Computed values

Li2HgSnS2Te2 (Fmm2, no. 42)
functional: PBEsol+D3(BJ)
remark: doubtful: the gap is so narrow that the bands may be inverted
me*: 0.20 m0

CsK2AsO4 (I-42m), -1% uniaxial strain along [110]
functional: r²SCAN
me*: 0.44 m0

MgPb4SSe4 (I4/m, no. 87)
functional: GLLB-SC
me*: 0.24 m0

Pb3GeO5 (P-43m, no. 215)
functional: LDA
me*: 0.22 m0

SrGeV2O8 (P-3, no. 147)
functional: GGA-PBEsol
remark: doubtful
me*: 4.96 m0

C2Cl4N3P (Cmcm), +1% biaxial strain in the (001) plane, other dimensions held
functional: rev-vdW-DF2
remark: doubtful
me*: 5.03 m0

CTe2 (Pbcn, no. 60), at 0.5 GPa
functional: rVV10
me*: 0.53 m0

In2WO6 (I-42m, no. 121)
functional: LDA
remark: doubtful
me*: 0.44 m0

Al2PAs (Pmn21), +1.2% uniaxial strain along [010]
functional: HSE
me*: 0.31 m0

KSrSb (P63/mmc, no. 194)
functional: GGA-PBEsol
remark: doubtful
me*: 0.30 m0

ordered W0.5Mo0.5Se0.75Te1.25 (P3m1, no. 156), -3% biaxial strain in the (0001) plane
functional: rev-vdW-DF2
me*: 0.43 m0

ordered HgSe0.75S0.25 (Cm, no. 8)
functional: MVS
me*: 0.43 m0

CO2 (Pa-3)
functional: optB88-vdW
me*: 1.83 m0

Cu2BiSbS2Cl4 (Amm2, no. 38)
functional: rSCAN
me*: 0.46 m0

HfZrPt2AlBi (I-4, no. 82), -2% uniaxial strain along [001]
functional: GGA-PBEsol
me*: 0.68 m0

ordered Ba0.5Sr0.5SbO3 (Cm, no. 8)
functional: GGA-PBEsol
me*: 0.31 m0